First-principles data

solid Re(C10H8N)(CO)3 (C10H8N has SMILES C1=C[N-]C(=C2C=CC=C2)C=C1), molecular crystal, space group P21/c, Z = 4 in the primitive cell / r2SCAN+rVV10//rev-vdW-DF2 (remark: the same calculation in rev-vdW-DF2 missed its lab check on differences between like compounds) / sublimation energy at 0 K without ZPE 132.0 kJ/mol / enthalpy of sublimation at 298 K 126.3 kJ/mol
the reaction Cu(acac)2(g) + O3(g) → Cu(s) + Hacac(g) + CH3C(O)CHO(g) + CH2CO(g) + O2(g), Hacac: acetylacetone (enol), acac: acetylacetonate / ωB97M-V with measured sublimation enthalpies (remark: this method missed its lab check) / 298 K reaction enthalpy -2.04 eV
wurtzite GaN (P63mc), P on N's site next to Sc on Ga's site, net spin 1 μB at charge +1 and 0 μB at charge 0 / DD-r2SCAN (remark: the pair isn't bound at some charges; from an extrapolated curve; such values missed their lab check) / structural relaxation energy of the q = +1 state from the atomic positions of the q = 0 state 0.47 eV / Huang–Rhys factor for lattice relaxation after the charge-state change 0 → +1, evaluated in charge state +1 11
Mg-substituted 4H-SiC (P63mc, 6.25% of Si atoms replaced, dopant density 3.0×10²¹ cm⁻³), uncharged dopants in a regular array, each on a quasi-cubic site next to 4 carbon atoms, r2SCAN lattice as before doping, 3m symmetry at the dopant, SOC ignored / LAK on r2SCAN geometries (remark: not checked against measurements; another form is close in energy, and other methods may prefer it) / magnetic moment per impurity atom 2 μB / local spin moment m_Mg 0.09 μB / magnetic moment on the neighbours of Mg 1.00 μB
4H-SiC, fluorine interstitial adjacent to arsenic at the silicon position, 4H polytype, charge 0, on the Si site with 4 C at 1.88 to 1.89 Å, atom: As with 4 C at 1.93 to 1.95 Å, part of the defect / HSE06 ΔSCF on r2SCAN geometries (remark: such values missed their lab check) / As 3d binding energy minus that of arsenic substituting for silicon in charge state +1 -0.42 eV
the gas-phase silylation Hf(N(CH3)2)4 + SiH2Cl2 → Hf(N(CH3)2)3(SiHCl2) + HN(CH3)2 / ωB97M-V//ωB97X-D3(BJ) / κ_Eckart (highest TS, 100 °C) 1.3 / κ_Eckart (highest TS, 200 °C) 1.2 / κ_Eckart (highest TS, 300 °C) 1.1 / κ_Eckart (highest TS, 400 °C) 1.1
the reaction CHCHCCHCHCHC* → CCHCHCHC* + C2H2* on Rh(100) / optB88-vdW//rev-vdW-DF2 (remark: the same calculation in rev-vdW-DF2 missed its lab check) / ETS − EIS, with the adsorbed reactant as initial state 1.17 eV
CH2CHCH adsorbed on Al/Cu-terminated θ-CuAl2(101) / rev-vdW-DF2 / d(C_ads–Al_surf), shortest 1.97 angstrom / d(C_ads–Cu_surf), shortest 2.16 angstrom / internal C-H bond length of the adsorbate 1.10 angstrom / maximum C-C bond length within the adsorbate 1.47 angstrom
Ga2O3 in the amorphous state, Ga atom (bonded to 4 O; 3.18 Å from the defect) at interstitial H (charge -1; as a hydroxyl; nearest metals Ga at 2.5 Å, Ga at 2.6 Å, Ga at 3.1 Å, Ga at 3.1 Å and Ga at 3.2 Å) / HSE06 on r2SCAN geometries (remark: such values missed their lab check; a learned potential made the glass; metals trap two of the electrons; includes a lasting rearrangement of the glass) / ⁷¹Ga quadrupole coupling constant (C_Q) 14.7 MHz
ZnTe, antimony at the zinc position, μ_tot(q = +2) = 1 μB, μ_tot(q = +1) = 0 μB / HISS (remark: such values missed their lab check) / structural relaxation energy of the q = +2 state from the atomic positions of the q = +1 state 0.19 eV / Huang–Rhys factor for lattice relaxation after the charge-state change +1 → +2, evaluated in charge state +2 12 / ħΩ (charge +2, +2/+1 configuration coordinate) 15 meV / structural relaxation energy of the q = +1 state from the atomic positions of the q = +2 state 0.22 eV / Huang–Rhys factor for lattice relaxation after the charge-state change +2 → +1, evaluated in charge state +1 13 / ħΩ (charge +1, +2/+1 configuration coordinate) 16 meV
beta-Si3N4, technetium at the silicon position, charge +2, spin 1/2, about Cs symmetry, nucleus: Tc with 4 N at 1.82 to 1.85 Å, part of the defect and with the most spin / HSE06 / atomic spin population (Voronoi partitioning) 0.685 electrons / integrated s spin density inside the atomic PAW sphere 0.003 electrons / atomic d spin population ρd (PAW sphere) 0.660 electrons
GeO2 on Ge(001), Ge atom (bonded to 1 H at 1.51 Å and 3 O at 1.73 to 1.77 Å; 3.7 Å into the amorphous GeO2 from the interface) in a stack / HSE06 ΔSCF (remark: atoms' shifts narrowly missed their lab check; one small model of the interface; includes this model's interface dipole) / Ge 2p binding energy shift relative to the average inside the Ge layer 1.93 eV
α-cristobalite SiO2(101) with 4.9 NH2 per nm², band of the N-H stretch of weakly hydrogen-bonded NH2 bonded to Hf and Si (the lower in wavenumber of 2 such; one mode per cell) at the reacting site after the step N-H* + Hf(NEtMe)4 → N-Hf(NEtMe)3* + HNEtMe, 1.6 nm² cell / PBEsol (remark: not checked against measurements; one of several forms of this termination; the product may have lower forms; rough, from few k-points) / total in-plane IR intensity per cell (both components added) 510 km/mol
reaction Ru(C2H5)Cp(CO)2* → RuCp(CO)2* + C2H5* on Ru(0001) precovered with 5.0 C2H5 per nm², supercell area of 1.59 nm² / harmonic transition-state theory on optB88-vdW//rev-vdW-DF2 (remark: the same calculation in rev-vdW-DF2 missed its lab check on clean surfaces' barriers; the layer rearranges into a higher form than its reference, and a lower one may exist; the search may have missed a lower arrangement of the layer; may be too fast, as any rise to the separated fragments isn't counted) / 200 °C forward rate constant, log10(k/s⁻¹) 6.4 / 300 °C forward rate constant, log10(k/s⁻¹) 7.8 / 400 °C forward rate constant, log10(k/s⁻¹) 8.8
pristine W(110), C atom (bonded to H and 2 C, and to W of the surface) of intact adsorbed Ru(EtCp)2, adsorption density 0.88 nm⁻² / r2SCAN ΔSCF on r2SCAN+rVV10 geometries (remark: not checked against measurements; partly dissociated, with a bond stretched by over 18%) / carbon 1s core-electron binding energy plus the adsorbate-free surface's work function, relative to C bonded to H, 2 C and Ru in gas-phase bis(ethylcyclopentadienyl)ruthenium(II) (1.43, 1.43 and 2.18 Å from its heavy neighbours) -1.16 eV / final-state (screening) part of the C 1s shift (relative to C bonded to H, 2 C and Ru in gaseous Ru(EtCp)2, 1.43, 1.43 and 2.18 Å from its heavy neighbours, after adding the adsorbate-free surface's work function) -2.53 eV
anatase (TiO2), cobalt at the titanium position, μ_tot(q = +1) = 2 μB, μ_tot(q = 0) = 1 μB / HISS (remark: the same atoms are lower as another defect; a lower electronic state was found; from an extrapolated curve; such barriers missed their lab check, and real ones can be far lower) / classical electron capture barrier at charge +1 from the configuration coordinate diagram 0.58 eV